{"formula": "strontium nickel palladium selenide Sr2NiPdSe4", "sg": "C2/m", "xc": "GGA-PBEsol", "alloy formation enthalpy from the Cmcm parent compounds SrPdSe2 and SrNiSe2 [meV per atom]": 4.134}